Task: estimate the r²SCAN+D3(BJ)-ATM result for the Ga2Ru(001) surface (space group Fddd) (6.5 Å thick film).
Answer: γ_surf 2.02 J/m^2

Task: estimate the HISS result for the Al3Ge2Sc2(100) surface (space group C2/m) (9.6 Å thick film) (remark: doubtful: it includes the strain energy of another functional's geometry).
Answer: γ_surf 1.31 J/m^2

Task: estimate the MACE-MPA-0 (machine-learned potential) result for the (11-20) surface of DyCd2 (space group P6/mmm) (9.9 Å film).
Answer: γ_surf 0.85 J/m^2

Task: estimate the PBEsol result for the Ca3In4Ni4(001) surface (space group I-43m) (3.8 Å thick film).
Answer: γ_surf 1.20 J/m^2

Task: estimate the HSE03 result for the Ge6Hf2Ta(001) surface (space group C222) (13.8 Å thick film) (remark: doubtful: it includes the strain energy of another functional's geometry).
Answer: γ_surf 1.73 J/m^2

Q: What does HSE06 give for the (100) surface of Rh4Pt5 (space group I4/mmm) (8.2 Å film) (remark: doubtful: it includes the strain energy of another functional's geometry)?
A: The γ_surf is 2.19 J/m^2.

Q: What does PET-OMat-S (machine-learned potential) give for the Co6FeNi5(001) surface (space group Immm) (15.5 Å thick film)?
A: The γ_surf is 2.46 J/m^2.

Q: What does SevenNet-0 (machine-learned potential) give for the (0001) surface of UPt3 (space group P63/mmc) (9.9 Å film)?
A: The γ_surf is 0.71 J/m^2.

Q: What does r²SCAN give for the AgGeP3Si(010) surface (space group Cm) (7.5 Å thick film)?
A: The γ_surf is 0.69 J/m^2.

Q: What does r²SCAN+D3(BJ)+SOC give for the ordered Zr0.6Ti0.4N(010) surface (space group Immm) (6.7 Å thick film)?
A: The γ_surf is 1.86 J/m^2.

Q: What does PET-MAD-S 1.6+D3(BJ) (machine-learned potential) give for the Cs2Sb(010) surface (space group Pnma) (9.5 Å thick film)?
A: The γ_surf is 0.32 J/m^2.

Task: estimate the PBEsol result for the Cu5Ni2Pt(100) surface (space group I4/mmm) (9.0 Å thick film).
Answer: γ_surf 2.13 J/m^2

Task: estimate the MACE-MPA-0 (machine-learned potential) result for the IrNi4Sc5(101) surface (space group P4/mmm) (9.2 Å thick film).
Answer: γ_surf 1.71 J/m^2

Task: estimate the HSE06 result for the BInNP(010) surface (space group Cm) (4.5 Å thick film) (remark: doubtful: it includes the strain energy of another functional's geometry).
Answer: γ_surf 0.23 J/m^2

Q: What does r²SCAN+rVV10 give for the GeLa2Ni3(11-20) surface (space group P-6m2) (4.1 Å thick film)?
A: The γ_surf is 1.50 J/m^2.

Task: estimate the r²SCAN result for a (100) slab of avogadrite (potassium tetrafluoroborate) (13.0 Å thick film).
Answer: γ_surf 0.27 J/m^2

Q: What does r²SCAN give for the (110) surface of Sc3RhGa2 (space group P4/mmm) (7.0 Å film)?
A: The γ_surf is 1.42 J/m^2.

Task: estimate the PBEsol result for the Au2PdSn(100) surface (space group I-4m2) (8.2 Å thick film).
Answer: γ_surf 1.08 J/m^2

Q: What does HSE06 give for the (001) surface of Ti5Ru6Al (space group Immm) (6.4 Å film) (remark: doubtful: it includes the strain energy of another functional's geometry)?
A: The γ_surf is 3.20 J/m^2.

Task: estimate the OFR2 result for the lithium indium diselenide(10-10) surface (space group R-3m) (11.2 Å thick film) (remark: doubtful: it includes the strain energy of another functional's geometry).
Answer: γ_surf 0.85 J/m^2

Task: estimate the HSE06 result for the Cr4VW3(110) surface (space group P4/mmm) (6.3 Å thick film) (remark: doubtful: it includes the strain energy of another functional's geometry).
Answer: γ_surf 3.86 J/m^2

Q: What does optPBE-vdW give for the CoSiV(001) surface (space group Pnma) (10.1 Å thick film) (remark: doubtful: it includes the strain energy of another functional's geometry)?
A: The γ_surf is 2.99 J/m^2.

Q: What does PET-OMAD-S (machine-learned potential) give for the (10-10) surface of Sr2RuGa3 (space group P63/mmc) (14.9 Å film)?
A: The γ_surf is 0.60 J/m^2.

Task: estimate the MACE-MPA-0 (machine-learned potential) result for the (110) surface of TiVCrMn (space group F-43m) (4.1 Å film).
Answer: γ_surf 2.25 J/m^2

Q: What does PET-OMat-S (machine-learned potential) give for the (001) surface of Ni2Cu (space group I41/amd) (5.2 Å film)?
A: The γ_surf is 2.05 J/m^2.

Task: estimate the PBEsol result for the AuHf2Pd2(110) surface (space group Cmcm) (9.3 Å thick film).
Answer: γ_surf 1.93 J/m^2

Q: What does AM05 give for the Cu7In6(10-11) surface (space group R-3m) (13.3 Å thick film) (remark: doubtful: it includes the strain energy of another functional's geometry)?
A: The γ_surf is 0.96 J/m^2.

Task: estimate the PET-OMAD-S (machine-learned potential) result for the (001) surface of TiW2 (space group I4/mmm) (14.2 Å film).
Answer: γ_surf 4.45 J/m^2

Task: estimate the r²SCAN+SOC result for the (110) surface of PdZn8 (space group I4/mmm) (11.5 Å film) (remark: doubtful: it includes the strain energy of another functional's geometry).
Answer: γ_surf 1.19 J/m^2

Q: What does r²SCAN give for the (110) surface of Zr2VN2 (space group C2/m) (12.3 Å film)?
A: The γ_surf is 2.74 J/m^2.

Task: estimate the PBEsol result for the Pt3Rh(111) surface (space group Pm-3m) (6.7 Å thick film).
Answer: γ_surf 2.05 J/m^2

Q: What does MACE-MPA-0+D3(BJ) (machine-learned potential) give for the O6Os2Sr(10-11) surface (space group P-31m) (13.6 Å thick film)?
A: The γ_surf is 1.00 J/m^2.